First-principles data

PbSiC2 [#160]; OFR2 (remark: doubtful: it includes the strain energy of another functional's geometry); formation energy 0.88 eV/atom
Sc4InSeS2 [P2/m]; LDA (remark: doubtful: it includes the strain energy of another functional's geometry); formation energy -1.53 eV/atom
HgAl2O4 [P-42m]; RPA@r2SCAN (remark: doubtful: it includes the strain energy of another functional's geometry); formation energy -2.36 eV/atom
C3H6N8 [#2], +2% biaxial strain in the (001) plane; r2SCAN+D3(BJ); calculated direct gap Eg,dir 4.444 eV
Nb7Si [#139]; LAK; volume per atom 18.2 Å³ per atom
wurtzite GaAs [P63mc], +3.6% shear strain between [0001] and [1-100]; PBEsol (remark: doubtful: two programs disagree under PBEsol); directional harmonic mean hole mass ⟨1/mh*⟩⁻¹ 0.183 m_e [experimental value: unstrained GaAs (F-43m): hole mass = 0.5 m_e (298 K)]
Ga2SiSe [#39]; PBEsol; volume per atom 23.4 Å³ per atom
CePt4In [F-43m]; HSE06; calculated band gap Eg 0.00 eV [experimental value: band gap = 0 eV (cubic, a metal, no gap)]